* clean Ge(100)-p(2×2) surface with asymmetric dimers, surface Ge atom (bonded to H and 3 Ge; 0.7 Å below the adsorbate-free surface's top heavy atom) beside reacted B2H6 (rearranged), coverage 0.78 per nm²: PBEsol ΔSCF on r2SCAN+rVV10 geometries (remark: its lab check passed, but had no case like this; a 3p hole stands in for the 3d one; other products may be lower) BE(Ge 3d5/2) relative to E$_{vac}$ of the surface prior to adsorption (single-line experimental calibration) 34.10 eV, Ge 3d5/2 BE shift from the substrate signal 0.28 eV
* Si$_{0.5}$Ge$_{0.5}$(100) surface with OH bound to the Si atom and H to the Ge atom of each dimer, on alternating sides of the row: r2SCAN ΔSCF on r2SCAN+rVV10 geometries (remark: one random arrangement of the alloy; a 3p hole stands in for the 3d one) binding energy E$_{b}$ of the 3d5/2 level of interior germanium approximately 6 Å deep (with respect to the vacuum level, aligned to one measured peak) 33.32 eV
* OH-terminated α-cristobalite SiO$_{2}$(101) bearing 4.9 single Si–OH groups per square nanometer, Ge atom (in Cl3GeH2HfO3; bonded to 3 O, and to O of the surface) of the adsorbed product of the step Ge-O-H* + HfCl4 → Ge-O-HfCl3* + HCl (earlier: GeCl4 binds at O-H and loses Cl as HCl, then H2O replaces the grafted group's Cl with OH, releasing HCl (three times)), coverage 0.61 per nm²: HSE06 ΔSCF on r2SCAN+rVV10 geometries (remark: its lab check passed, but had no case like this; a 3p hole stands in for the 3d one; the product may have lower forms) BE(Ge 3d5/2) relative to E$_{vac}$ of the surface prior to adsorption (single-line experimental calibration) 37.93 eV
* bare Rh(111), Ge atom (in GeH; bonded to H, and to 3 Rh of the surface) of reacted GeH4 (split into GeH (on Rh) and 3 × H (on Rh)), coverage 1.01 per nm²: r2SCAN ΔSCF on r2SCAN+rVV10 geometries (remark: its lab check passed, but had no case like this; a 3p hole stands in for the 3d one; other products may be lower) Fermi-referenced Ge 3d5/2 XPS binding energy calibrated to a single measured peak 28.86 eV